Relaxed structures from a DFT study of atomic Cl adsorbed on Ru/Si-terminated CsCl-type RuSi(110) precovered with 14.4 F per nm²

They can include metastable forms and reference structures, such as a clean host or a free molecule. Learned potentials proposed many of the starting structures, and made any amorphous part.

A slab (F14Ru32Si32), relaxed in rev-vdW-DF2 with the first 32 atoms held:
78
Lattice="10.1525 0 0 -3.3842 9.5719 0 0 0 22.5" pbc="T T F"
Ru 0.846 1.196 6
Si 3.384 1.196 6
Ru 5.922 1.196 6
Si 8.46 1.196 6
Si 0 3.59 6
Ru 2.538 3.59 6
Si 5.076 3.59 6
Ru 7.614 3.59 6
Ru -0.846 5.982 6
Si 1.692 5.982 6
Ru 4.23 5.982 6
Si 6.768 5.982 6
Si -1.692 8.375 6
Ru 0.846 8.375 6
Si 3.384 8.375 6
Ru 5.922 8.375 6
Si 0 0 8.072
Ru 2.538 0 8.072
Si 5.076 0 8.072
Ru 7.614 0 8.072
Ru -0.846 2.393 8.072
Si 1.692 2.393 8.072
Ru 4.23 2.393 8.072
Si 6.768 2.393 8.072
Si -1.692 4.786 8.072
Ru 0.846 4.786 8.072
Si 3.384 4.786 8.072
Ru 5.922 4.786 8.072
Ru -2.538 7.179 8.072
Si 0 7.179 8.072
Ru 2.538 7.179 8.072
Si 5.076 7.179 8.072
Ru 0.874 1.184 9.92
Ru 4.213 5.983 9.932
Ru 5.92 8.387 9.944
Ru 2.542 3.628 10.024
Si 0.028 3.576 10.111
Ru -0.829 5.975 10.079
Ru 0.859 8.493 10.143
Ru 6.058 1.23 10.156
Si 8.533 1.173 10.168
Si 3.344 1.254 10.161
Si 5.078 3.537 10.163
Si 6.734 6.066 10.151
Si -1.679 8.328 10.178
Si 3.393 8.347 10.158
Si 1.659 5.981 10.274
Ru 7.532 3.712 10.59
Ru -0.493 2.182 11.963
Ru 5.362 5.205 12.027
Ru 2.171 0.282 12.06
Ru 4.137 2.398 12.083
Ru 0.838 4.629 12.133
Ru 2.651 7.103 12.138
Ru 7.368 7.37 12.068
Ru 4.516 9.32 12.092
Si 7.289 2.098 12.515
Si 1.524 9.387 12.492
Si 7.775 5.042 12.586
Si 3.173 4.585 12.759
Si -0.006 0.062 13.022
F 5.878 2.493 13.376
Si 5.071 7.215 13.401
F -0.978 4.675 13.457
Si 0.707 6.63 13.454
F -0.86 7.141 13.559
F 6.138 0.106 13.652
Si 2.387 2.024 13.661
F 0.466 9.098 13.782
F 8.138 2.32 13.94
F 6.876 4.731 13.944
F 1.104 3.049 13.974
F 3.636 7.292 14.262
F 3.196 4.615 14.4
F 0.017 0.182 14.634
F 6.009 7.144 14.717
F 1.027 6.51 15.005
F 2.782 1.657 15.158

A slab (F14Ru32Si32), relaxed in rev-vdW-DF2 with the first 32 atoms held:
78
Lattice="10.1525 0 0 -3.3842 9.5719 0 0 0 22.5" pbc="T T F"
Ru 0.846 1.196 6
Si 3.384 1.196 6
Ru 5.922 1.196 6
Si 8.46 1.196 6
Si 0 3.59 6
Ru 2.538 3.59 6
Si 5.076 3.59 6
Ru 7.614 3.59 6
Ru -0.846 5.982 6
Si 1.692 5.982 6
Ru 4.23 5.982 6
Si 6.768 5.982 6
Si -1.692 8.375 6
Ru 0.846 8.375 6
Si 3.384 8.375 6
Ru 5.922 8.375 6
Si 0 0 8.072
Ru 2.538 0 8.072
Si 5.076 0 8.072
Ru 7.614 0 8.072
Ru -0.846 2.393 8.072
Si 1.692 2.393 8.072
Ru 4.23 2.393 8.072
Si 6.768 2.393 8.072
Si -1.692 4.786 8.072
Ru 0.846 4.786 8.072
Si 3.384 4.786 8.072
Ru 5.922 4.786 8.072
Ru -2.538 7.179 8.072
Si 0 7.179 8.072
Ru 2.538 7.179 8.072
Si 5.076 7.179 8.072
Ru 0.881 1.171 9.934
Ru 2.547 3.557 9.947
Ru 4.207 6.011 9.994
Ru 0.859 8.429 10.04
Ru 5.954 8.366 9.998
Si 8.514 1.151 10.138
Ru 5.929 1.332 10.104
Ru -0.847 5.94 10.078
Si 1.713 6.028 10.116
Si 6.792 6.009 10.107
Si 3.42 1.205 10.214
Si 0.076 3.586 10.161
Si 5.028 3.684 10.214
Si 3.432 8.428 10.236
Si -1.645 8.391 10.269
Ru 7.804 3.463 10.637
Ru 1.234 4.62 11.972
Ru 5.792 5.04 12.046
Ru 2.45 7.165 11.991
Ru 7.901 0.062 12.07
Ru -0.126 2.013 12.083
Ru 7.502 7.245 12.133
Ru 2.315 0.267 12.192
Ru 3.975 2.663 12.259
Si -1.09 4.36 12.498
Si 4.947 7.278 12.502
Si 6.36 2.703 12.642
Si 6.776 9.383 12.991
F 2.09 9.157 13.288
Si 4.254 0.703 13.53
F -1.719 5.609 13.45
F 7.074 1.487 13.562
Si 1.818 2.464 13.552
Si 4.023 4.593 13.642
F 0.507 7.073 13.575
Si -0.822 8.034 13.591
F -1.091 3.335 13.825
F 2.86 5.795 13.779
F 6.607 3.779 13.928
F 4.803 7.41 14.143
F 1.396 3.909 14.305
F 6.568 9.399 14.587
F 1.86 1.668 14.956
F 4.389 0.775 15.118
F -1.223 7.913 15.124
F 4.361 4.468 15.19

A slab (F14Ru32Si32), relaxed in rev-vdW-DF2 with the first 32 atoms held:
78
Lattice="10.1525 0 0 -3.3842 9.5719 0 0 0 22.5" pbc="T T F"
Ru 0.846 1.196 6
Si 3.384 1.196 6
Ru 5.922 1.196 6
Si 8.46 1.196 6
Si 0 3.59 6
Ru 2.538 3.59 6
Si 5.076 3.59 6
Ru 7.614 3.59 6
Ru -0.846 5.982 6
Si 1.692 5.982 6
Ru 4.23 5.982 6
Si 6.768 5.982 6
Si -1.692 8.375 6
Ru 0.846 8.375 6
Si 3.384 8.375 6
Ru 5.922 8.375 6
Si 0 0 8.072
Ru 2.538 0 8.072
Si 5.076 0 8.072
Ru 7.614 0 8.072
Ru -0.846 2.393 8.072
Si 1.692 2.393 8.072
Ru 4.23 2.393 8.072
Si 6.768 2.393 8.072
Si -1.692 4.786 8.072
Ru 0.846 4.786 8.072
Si 3.384 4.786 8.072
Ru 5.922 4.786 8.072
Ru -2.538 7.179 8.072
Si 0 7.179 8.072
Ru 2.538 7.179 8.072
Si 5.076 7.179 8.072
Ru 0.856 1.199 9.904
Ru 4.24 5.985 9.904
Ru 2.534 3.607 9.993
Ru 5.918 8.393 9.993
Ru 5.939 1.218 10.092
Si 0.001 3.57 10.108
Ru -0.83 6.004 10.092
Si 3.386 8.356 10.108
Si 8.475 1.16 10.182
Si 3.329 1.272 10.189
Si 5.051 3.575 10.161
Si 1.706 5.946 10.182
Si 6.713 6.058 10.189
Si -1.718 8.361 10.161
Ru 7.527 3.672 10.591
Ru 0.759 8.458 10.591
Ru -0.508 2.151 11.965
Ru 0.87 4.629 12.039
Ru 2.876 6.937 11.965
Ru 4.254 9.415 12.04
Ru 2.027 0.352 12.081
Ru 4.041 2.511 12.129
Ru 5.411 5.139 12.081
Ru 7.425 7.297 12.129
Si 4.464 0.183 12.608
Si 7.293 2.14 12.585
Si 7.848 4.969 12.608
Si 0.524 6.926 12.585
Si 3.219 4.707 12.901
Si 6.603 9.493 12.901
F 5.857 2.438 13.426
F -0.912 7.224 13.426
F -0.895 4.749 13.481
F 2.489 9.535 13.481
Si 2.241 2.139 13.67
Si 5.625 6.925 13.67
F 8.166 2.313 13.993
F 0.989 3.166 14.011
F 6.969 4.555 13.958
F 1.397 7.098 13.993
F 4.373 7.952 14.013
F 0.2 9.341 13.958
F 9.885 0.035 14.523
F 3.116 4.82 14.523
F 2.628 1.8 15.177
F 6.014 6.586 15.178

A slab (F14Ru32Si32), relaxed in rev-vdW-DF2 with the first 32 atoms held:
78
Lattice="10.1525 0 0 -3.3842 9.5719 0 0 0 22.5" pbc="T T F"
Ru 0.846 1.196 6
Si 3.384 1.196 6
Ru 5.922 1.196 6
Si 8.46 1.196 6
Si 0 3.59 6
Ru 2.538 3.59 6
Si 5.076 3.59 6
Ru 7.614 3.59 6
Ru -0.846 5.982 6
Si 1.692 5.982 6
Ru 4.23 5.982 6
Si 6.768 5.982 6
Si -1.692 8.375 6
Ru 0.846 8.375 6
Si 3.384 8.375 6
Ru 5.922 8.375 6
Si 0 0 8.072
Ru 2.538 0 8.072
Si 5.076 0 8.072
Ru 7.614 0 8.072
Ru -0.846 2.393 8.072
Si 1.692 2.393 8.072
Ru 4.23 2.393 8.072
Si 6.768 2.393 8.072
Si -1.692 4.786 8.072
Ru 0.846 4.786 8.072
Si 3.384 4.786 8.072
Ru 5.922 4.786 8.072
Ru -2.538 7.179 8.072
Si 0 7.179 8.072
Ru 2.538 7.179 8.072
Si 5.076 7.179 8.072
Ru 4.253 5.955 9.914
Ru 0.777 1.226 10.029
Ru 2.548 3.58 9.998
Ru 7.567 3.638 10.037
Ru 5.962 8.359 9.971
Ru 5.879 1.135 10.084
Si -0.006 3.538 10.107
Ru -0.818 5.992 10.055
Si -1.682 8.326 10.132
Si 8.41 1.115 10.219
Si 3.286 1.252 10.196
Si 5.093 3.585 10.21
Si 1.692 5.9 10.197
Si 6.713 5.986 10.169
Si 3.475 8.332 10.2
Ru 1.02 8.244 10.589
Ru 2.309 0.106 12.027
Ru -2.516 7.169 12.019
Ru 4.135 2.441 12.123
Ru 8.912 2.496 12.084
Ru 0.83 4.579 12.058
Ru 5.639 5.038 12.104
Ru 3.062 6.693 12.058
Ru 4.487 9.268 12.123
Si -1.707 4.887 12.324
Si 4.803 0.127 12.496
Si -0.022 0.273 12.533
Si 0.678 6.872 12.648
Si 3.347 4.534 12.968
Si 5.213 7.217 13.299
F -0.761 7.314 13.405
F 2.795 9.443 13.446
Si 2.265 1.955 13.551
F 0.943 2.975 13.743
Si 7.199 2.77 13.838
F 5.641 2.161 13.862
F -1.218 4.952 13.929
F 0.544 9.364 13.891
F 1.523 6.996 14.059
F 6.695 7.362 14.096
F -0.104 0.488 14.171
F 6.558 4.28 14.174
F 3.207 4.545 14.582
F 4.354 7.227 14.672
F 2.532 1.674 15.092
F 7.754 2.288 15.246

A slab (ClF14Ru32Si32), relaxed in rev-vdW-DF2 with the first 32 atoms held:
79
Lattice="10.1525 0 0 -3.3842 9.5719 0 0 0 22.5" pbc="T T F"
Ru 0.846 1.196 6
Si 3.384 1.196 6
Ru 5.922 1.196 6
Si 8.46 1.196 6
Si 0 3.59 6
Ru 2.538 3.59 6
Si 5.076 3.59 6
Ru 7.614 3.59 6
Ru -0.846 5.982 6
Si 1.692 5.982 6
Ru 4.23 5.982 6
Si 6.768 5.982 6
Si -1.692 8.375 6
Ru 0.846 8.375 6
Si 3.384 8.375 6
Ru 5.922 8.375 6
Si 0 0 8.072
Ru 2.538 0 8.072
Si 5.076 0 8.072
Ru 7.614 0 8.072
Ru -0.846 2.393 8.072
Si 1.692 2.393 8.072
Ru 4.23 2.393 8.072
Si 6.768 2.393 8.072
Si -1.692 4.786 8.072
Ru 0.846 4.786 8.072
Si 3.384 4.786 8.072
Ru 5.922 4.786 8.072
Ru -2.538 7.179 8.072
Si 0 7.179 8.072
Ru 2.538 7.179 8.072
Si 5.076 7.179 8.072
Ru 7.626 3.592 9.945
Ru 5.925 1.132 9.986
Ru 0.83 1.239 10.025
Ru -0.841 5.978 10.018
Ru 5.905 8.433 10.018
Ru 2.573 3.646 10.103
Ru 4.234 6.006 10.073
Si 3.411 1.2 10.164
Si 8.445 1.254 10.154
Si 5.163 3.534 10.15
Si 0.045 3.624 10.222
Si 1.714 5.969 10.174
Si 6.761 5.98 10.162
Ru 0.855 8.273 10.175
Si -1.731 8.378 10.162
Si 3.359 8.313 10.396
Ru 2.455 0.123 11.974
Ru 4.38 2.265 12.001
Ru 6.11 4.675 12.033
Ru 7.545 7.15 12.035
Ru 7.635 0.073 12.113
Ru 9.153 2.616 12.077
Si 10.061 0.164 12.185
Si 3.563 4.625 12.176
Si -0.239 7.316 12.211
Ru 0.794 5.019 12.279
Si 6.792 2.406 12.535
Ru 2.899 7.045 12.558
Si -1.614 5.002 12.816
F 1.927 1.842 13.558
F 4.873 0.547 13.703
F 3.452 3.807 13.672
F -0.193 8.093 13.712
F 0.149 0.123 13.808
F 6.17 7.43 13.842
Si 1.014 3.167 13.921
Si 4.713 6.686 14.041
Si 2.507 8.869 14.091
F 6.661 2.54 14.163
F 5.425 5.202 14.208
F -0.461 2.524 14.298
Cl 1.588 6.009 14.283
F 7.318 0.075 14.42
F -1.731 5.099 14.435
F 1.492 3.457 15.41
F 4.382 7.017 15.565
F 1.984 8.55 15.556

A slab (ClF14Ru32Si32), relaxed in rev-vdW-DF2 with the first 32 atoms held:
79
Lattice="10.1525 0 0 -3.3842 9.5719 0 0 0 22.5" pbc="T T F"
Ru 0.846 1.196 6
Si 3.384 1.196 6
Ru 5.922 1.196 6
Si 8.46 1.196 6
Si 0 3.59 6
Ru 2.538 3.59 6
Si 5.076 3.59 6
Ru 7.614 3.59 6
Ru -0.846 5.982 6
Si 1.692 5.982 6
Ru 4.23 5.982 6
Si 6.768 5.982 6
Si -1.692 8.375 6
Ru 0.846 8.375 6
Si 3.384 8.375 6
Ru 5.922 8.375 6
Si 0 0 8.072
Ru 2.538 0 8.072
Si 5.076 0 8.072
Ru 7.614 0 8.072
Ru -0.846 2.393 8.072
Si 1.692 2.393 8.072
Ru 4.23 2.393 8.072
Si 6.768 2.393 8.072
Si -1.692 4.786 8.072
Ru 0.846 4.786 8.072
Si 3.384 4.786 8.072
Ru 5.922 4.786 8.072
Ru -2.538 7.179 8.072
Si 0 7.179 8.072
Ru 2.538 7.179 8.072
Si 5.076 7.179 8.072
Ru 0.839 1.22 10.002
Ru 5.915 1.151 10
Ru 7.605 3.573 9.981
Ru -0.818 5.942 10.005
Si 8.448 1.226 10.134
Ru 2.565 3.646 10.096
Si 5.135 3.566 10.147
Ru 4.203 6.021 10.089
Ru 0.853 8.299 10.144
Si -1.708 8.371 10.138
Ru 5.898 8.418 10.052
Si 3.394 1.208 10.179
Si 0.038 3.595 10.218
Si 1.692 5.966 10.159
Si 6.762 6.015 10.155
Si 3.345 8.322 10.404
Ru 2.419 0.1 11.978
Ru 4.323 2.331 11.992
Ru 6.025 4.783 12.017
Ru -2.424 7.096 12.001
Ru 7.605 0.072 12.114
Ru 9.206 2.515 12.075
Si 10.057 0.015 12.174
Si 3.469 4.707 12.204
Si 6.805 2.466 12.257
Ru 0.817 4.953 12.281
Si -0.028 7.37 12.265
Ru 2.665 7.147 12.599
Si -1.611 4.877 12.729
F 1.895 1.711 13.631
F 4.641 0.685 13.68
F 3.495 3.782 13.656
F 5.882 6.443 13.688
F -0.309 8.128 13.769
F 6.759 9.229 13.788
F 6.471 2.865 13.851
Si 0.966 3.052 13.909
Si 2.326 9.04 14.041
F 7.029 0.435 14.295
F -0.482 2.338 14.302
F 8.365 4.946 14.349
Cl 1.397 6 14.33
Si 4.378 6.844 14.285
F 4.147 5.634 15.297
F 4.769 8.016 15.292
F 1.432 3.413 15.387
F 1.894 8.686 15.531

A slab (ClF14Ru32Si32), relaxed in rev-vdW-DF2 with the first 32 atoms held:
79
Lattice="10.1525 0 0 -3.3842 9.5719 0 0 0 22.5" pbc="T T F"
Ru 0.846 1.196 6
Si 3.384 1.196 6
Ru 5.922 1.196 6
Si 8.46 1.196 6
Si 0 3.59 6
Ru 2.538 3.59 6
Si 5.076 3.59 6
Ru 7.614 3.59 6
Ru -0.846 5.982 6
Si 1.692 5.982 6
Ru 4.23 5.982 6
Si 6.768 5.982 6
Si -1.692 8.375 6
Ru 0.846 8.375 6
Si 3.384 8.375 6
Ru 5.922 8.375 6
Si 0 0 8.072
Ru 2.538 0 8.072
Si 5.076 0 8.072
Ru 7.614 0 8.072
Ru -0.846 2.393 8.072
Si 1.692 2.393 8.072
Ru 4.23 2.393 8.072
Si 6.768 2.393 8.072
Si -1.692 4.786 8.072
Ru 0.846 4.786 8.072
Si 3.384 4.786 8.072
Ru 5.922 4.786 8.072
Ru -2.538 7.179 8.072
Si 0 7.179 8.072
Ru 2.538 7.179 8.072
Si 5.076 7.179 8.072
Ru 0.84 1.188 9.971
Ru 5.902 1.228 10.041
Ru 2.583 3.628 10.017
Ru 4.223 5.99 9.988
Si 3.389 1.285 10.135
Si 0.101 3.556 10.083
Ru 7.62 3.614 10.087
Ru -0.807 5.941 10.052
Si -1.557 8.367 10.146
Ru 0.911 8.376 10.072
Ru 5.93 8.416 10.122
Si 8.423 1.28 10.229
Si 6.704 6.091 10.19
Si 3.456 8.388 10.18
Si 5.135 3.59 10.271
Si 1.662 5.997 10.253
Ru 2.466 0.211 11.971
Ru -0.62 2.467 12.012
Si 8.238 4.896 12.041
Ru -2.357 7.248 12.004
Ru 7.471 0.116 12.081
Si 10.038 0.075 12.139
Ru 0.914 4.612 12.124
Ru 5.758 4.971 12.075
Ru 2.75 7.153 12.188
Ru 4.078 2.423 12.275
Si 1.572 9.433 12.467
Si 3.343 4.753 12.767
F 7.18 1.99 13.448
Si 0.917 6.589 13.498
F -0.579 7.334 13.49
F 6.805 8.71 13.537
Si 5.716 2.633 13.927
F 1.233 2.674 14.044
Cl -1.041 4.247 13.976
F 1.432 9.318 14.125
Si 2.724 1.994 14.187
F 2.257 0.415 14.309
F 6.186 4.183 14.257
F 5.323 6.738 14.302
Si 3.907 7.521 14.251
F 4.379 9.11 14.306
F 3.316 4.771 14.424
F 0.959 6.281 15.06
F 5.679 2.04 15.402
F 3.079 2.328 15.697
F 3.31 7.355 15.71

A slab (F14Ru32Si32), relaxed in rev-vdW-DF2 with the first 32 atoms held:
78
Lattice="10.1525 0 0 -3.3842 9.5719 0 0 0 22.5" pbc="T T F"
Ru 0.846 1.196 6
Si 3.384 1.196 6
Ru 5.922 1.196 6
Si 8.46 1.196 6
Si 0 3.59 6
Ru 2.538 3.59 6
Si 5.076 3.59 6
Ru 7.614 3.59 6
Ru -0.846 5.982 6
Si 1.692 5.982 6
Ru 4.23 5.982 6
Si 6.768 5.982 6
Si -1.692 8.375 6
Ru 0.846 8.375 6
Si 3.384 8.375 6
Ru 5.922 8.375 6
Si 0 0 8.072
Ru 2.538 0 8.072
Si 5.076 0 8.072
Ru 7.614 0 8.072
Ru -0.846 2.393 8.072
Si 1.692 2.393 8.072
Ru 4.23 2.393 8.072
Si 6.768 2.393 8.072
Si -1.692 4.786 8.072
Ru 0.846 4.786 8.072
Si 3.384 4.786 8.072
Ru 5.922 4.786 8.072
Ru -2.538 7.179 8.072
Si 0 7.179 8.072
Ru 2.538 7.179 8.072
Si 5.076 7.179 8.072
Ru 7.638 3.562 9.951
Ru -0.85 6.015 9.992
Ru 5.92 8.35 10.016
Ru 0.852 8.38 10.05
Ru 0.834 1.158 10.066
Ru 5.921 1.206 10.089
Ru 2.55 3.589 10.06
Si 5.109 3.6 10.123
Si 1.677 6.04 10.118
Ru 4.183 5.956 10.123
Si -1.662 8.376 10.14
Si 8.459 1.196 10.165
Si 0.002 3.545 10.19
Si 6.764 6.002 10.172
Si 3.424 1.274 10.34
Si 3.357 8.361 10.29
Ru 6.244 4.63 11.99
Ru -2.513 7.189 12.017
Ru 9.142 2.495 12.101
Ru 4.303 2.641 12.099
Ru 0.69 4.843 12.06
Ru 4.294 9.49 12.109
Ru -0.845 9.551 12.056
Si -0.017 0.142 12.203
Si 3.074 4.988 12.222
Si 6.788 2.186 12.255
Si 0.024 7.143 12.301
Ru 2.515 7.305 12.325
Si -1.637 4.841 12.819
F 3.797 4.345 13.626
F 5.611 6.317 13.644
F 0.602 0.109 13.749
F 5.907 2.049 13.699
F 2.186 2.317 13.776
F -0.873 7.365 13.761
F 3.929 0.026 13.895
Si 1.061 3.506 13.985
Si 4.218 7.165 13.964
F 4.98 8.61 14.207
F -0.248 2.552 14.336
Si 1.714 8.469 14.292
F 8.288 4.907 14.424
F 2.706 9.414 15.118
F 1.429 4.142 15.393
F 3.895 6.66 15.437
F 1.05 7.579 15.43
